Calculated properties

We ran HSE06 on a nearest-neighbor Al_Si–Be_Si pair in 4H-SiC (space group #186) (in its lowest form at each charge) (remark: the spin is unsure; its two charges lie on unlike sites or axes; not checked against measurements) and found that its acceptor level (0/-1) above Ev is 0.31 eV, its pressure dependence of the (0/-1) level above EV, d(ET − EV)/dP is 1 meV/GPa and its pressure dependence of the (0/-1) level depth below EC, d(EC − ET)/dP is 1 meV/GPa.

We ran DD-r²SCAN on a Sb_N center in w-AlN (net spin 0 μB at charge +4 and 1 μB at charge +3, in a metastable form at charge +3) (remark: one charge is never the lowest (negative U); the spin is unsure; an unsure charge correction) and found that its transition level (+4/+3) above Ev is 0.84 eV and its transition level (+4/+3) below Ec is 5.81 eV.

When a Br_O center in HfZrO4 (space group #2) (an ordered alloy, on the 2i site with 1 Hf + 2 Zr + 1 O neighbours at a mean 2.20 Å) is calculated with r²SCAN with HSE06 band edges (remark: the host's gap may be too narrow; this method missed its lab check), the transition level (+3/+1) above Ev is 0.95 eV and the transition level (+3/+1) below Ec is 4.43 eV.

When a Ga_La center in rhombohedral LaAlO3 (space group #167) is calculated with DD-RSH-CAM (remark: r2SCAN misplaces the host's 4f levels; the host's gap may be too wide), the transition level (0/-2) above Ev is 4.15 eV and the transition level (0/-2) below Ec is 2.27 eV.

When a Sn_Mg center in MgO (space group #225) (net spin 0 μB at charge +2 and 1 μB at charge +1) is calculated with r²SCAN (remark: one charge is never the lowest (negative U); this method missed its lab check), the double donor level (+2/+1) above Ev is 3.82 eV and the double donor level (+2/+1) below Ec is 1.87 eV.

When a Mn_Mg center in MgZnO2 (space group #26) (an ordered alloy) is calculated with HSE06 (remark: less sure for a partly filled d or f shell; the host's gap may be too narrow; this method missed its lab check), the double donor level (+2/+1) above Ev is 0.58 eV, the double donor level (+2/+1) below Ec is 3.28 eV, the donor level (+1/0) above Ev is 1.67 eV and the donor level (+1/0) below Ec is 2.20 eV.

When an extra Ge atom in hydrogenated amorphous carbon (a-C:H) with 36% H (mean over cells' lowest sites) is calculated with r²SCAN+rVV10 on r²SCAN geometries (remark: not checked against measurements; the glass is a bond-switching model; charge or spin leaves the guest in some cells; inside a band), the donor level (+1/0) above Ev is -0.33 eV.

When a Br_F center in fluorite CaF2 is calculated with r²SCAN with HSE06 band edges (remark: a charge may not be stable; the host's gap may be too narrow; the carriers probably lie mostly on the host's atoms), the acceptor level (0/-1) above Ev is 9.39 eV and the acceptor level (0/-1) below Ec is 0.06 eV.

When a nearest-neighbor B_Ga–Sc_Ga pair in wurtzite GaN (space group #186) (in its lowest form at each charge) is calculated with DD-r²SCAN (remark: not checked against measurements), the donor level (+1/0) above Ev is 0.71 eV, the pressure dependence of the (+1/0) level above EV, d(ET − EV)/dP is -44 meV/GPa and the pressure dependence of the (+1/0) level depth below EC, d(EC − ET)/dP is 82 meV/GPa.

We ran DD-RSH-CAM on an Au_i center in Zn2SnO4 (space group #91) (remark: a lower state may be missing; the guest may have taken a host atom's site; spin-orbit coupling matters here, and is left out; less sure for a partly filled d or f shell; the host's gap may be too wide; this method missed its lab check) and found that its transition level (+4/+3) above Ev is 1.60 eV, its transition level (+4/+3) below Ec is 3.18 eV, its transition level (+3/+1) above Ev is 1.88 eV and its transition level (+3/+1) below Ec is 2.90 eV.

When a nearest-neighbor Sr_Hf–Ti_Hf pair in monoclinic HfO2 (space group #14) (in its lowest form at each charge) is calculated with HSE06 (remark: the pair may not be bound; not checked against measurements), the triple acceptor level (-2/-3) above Ev is 4.42 eV, the pressure dependence of the (-2/-3) level above EV, d(ET − EV)/dP is 22 meV/GPa and the pressure dependence of the (-2/-3) level depth below EC, d(EC − ET)/dP is -22 meV/GPa.

We ran r²SCAN on a Zr_C center in diamond (C) (in its lowest form at each charge) and found that its donor level (+1/0) above Ev is 0.11 eV, its pressure dependence of the (+1/0) level above EV, d(ET − EV)/dP is 1 meV/GPa and its pressure dependence of the (+1/0) level depth below EC, d(EC − ET)/dP is 5 meV/GPa.

When C on N's site next to a vacancy of N in β-Si3N4 (space group P63/m) (on the N site with 3 Si neighbours at a mean 1.74 Å and the N site with 3 Si neighbours at a mean 1.74 Å, net spin 0 μB at charge -2 and 1 μB at charge -3) is calculated with HSE06 (remark: the pair isn't bound at some charges), the triple acceptor level (-2/-3) above Ev is 5.60 eV and the triple acceptor level (-2/-3) below Ec is 0.17 eV.

When an Al_Sc center in cubic Sc2O3 (space group #206) (on the Sc site with 6 O neighbours at a mean 2.12 Å, net spin 1 μB at charge +1 and 0 μB at charge 0, in a metastable form at charge +1) is calculated with HISS (remark: the host itself traps this carrier about as well; this method missed its lab check), the donor level (+1/0) above Ev is 0.84 eV and the donor level (+1/0) below Ec is 5.81 eV.

We ran rev-vdW-DF2 on W substitution at Mo paired with a neighbouring H adatom, free-standing 2D 2H-MoTe2 (remark: the same atoms are lower as another defect; such values missed their lab check) and found that its donor level (+1/0) above Ev is 0.70 eV, its donor level (+1/0) below Ec is 0.41 eV, its Fermi-level position of the +1/0 charge-state transition, with the vacuum level as zero is -4.38 eV, its acceptor level (0/-1) above Ev is 1.01 eV, its acceptor level (0/-1) below Ec is 0.09 eV and its Fermi-level position of the 0/-1 charge-state transition, with the vacuum level as zero is -4.07 eV.

When Ru on Zn's site in wurtzite ZnO (space group P63mc) (net spin 0 μB at charge +2 and 1 μB at charge +1, in a metastable form at charge +1) is calculated with HISS (remark: this method missed its lab check), the double donor level (+2/+1) above Ev is 2.05 eV and the double donor level (+2/+1) below Ec is 1.41 eV.

We ran DD-r²SCAN on a nearest-neighbor Hf_Si–F_i pair in alpha-quartz SiO2 (space group #154) (net spin 1 μB at charge 0 and 0 μB at charge -1, in a metastable form at charge -1) and found that its acceptor level (0/-1) above Ev is 3.66 eV and its acceptor level (0/-1) below Ec is 6.92 eV.

We ran r²SCAN with HSE06 band edges on a Cl_i center in beta-Ga2O3 (remark: a lower state may be missing; the carriers may be the host's own; a charge may not be stable; the host's gap may be too narrow) and found that its double donor level (+2/+1) above Ev is 0.55 eV and its double donor level (+2/+1) below Ec is 3.64 eV.

We ran r²SCAN with HSE06 band edges on a Ru_i center in Ga7AlAs8 (space group #216) (an ordered alloy) (remark: a lower state may be missing; spin-orbit coupling matters here, and is left out; less sure for a partly filled d or f shell; a charge may not be stable) and found that its double donor level (+2/+1) above Ev is 0.28 eV and its double donor level (+2/+1) below Ec is 1.21 eV.

When Bi on Si's site in Si2CN4 (space group Aea2) is calculated with G0W0 from r²SCAN + r²SCAN relaxation energies (remark: spin-orbit coupling matters here, and is left out; the carriers may be the host's own; a charge may not be stable; the host's gap may be too narrow; not converged with the cell's size; not checked against measurements), the double acceptor level (-1/-2) above Ev is 5.83 eV.

When an Ag_Y center in trigonal YOF is calculated with HSE06 (remark: less sure for a partly filled d or f shell; a charge may not be stable; a lower state may be missing; the carriers may be the host's own; the host's gap may be too narrow), the transition level (-2/-4) above Ev is 6.42 eV and the transition level (-2/-4) below Ec is 0.22 eV.

When Pd on Si's site in diamond cubic Si (space group Fd-3m) is calculated with DD-RSH-CAM (remark: less sure for a partly filled d or f shell), the donor level (+1/0) above Ev is 0.39 eV and the donor level (+1/0) below Ec is 0.70 eV. Experiment gives Si (Fd-3m) a defect level above the valence band of 0.32 eV (for Pd, donor, defect configuration uncertain, Hall effect or DLTS) and a defect level above the valence band of 0.33 eV (for Pd, donor, substitutional).

When vanadium (V, which isn't a vacancy) on Zn's site in MgZnSe2 (space group P-4m2) (an ordered alloy) is calculated with r²SCAN+rVV10 with HSE06 band edges (remark: less sure for a partly filled d or f shell; the host's gap may be too narrow; this method missed its lab check), the donor level (+1/0) above Ev is 1.70 eV and the donor level (+1/0) below Ec is 1.25 eV.

When C on Ge's site next to C on Ge's site in diamond-cubic Ge (space group Fd-3m) (net spin 0 μB at charge -2 and 1 μB at charge -3, in a metastable form at charge -2) is calculated with HSE06 (remark: the pair isn't bound at some charges), the triple acceptor level (-2/-3) above Ev is 0.67 eV and the triple acceptor level (-2/-3) below Ec is 0.12 eV.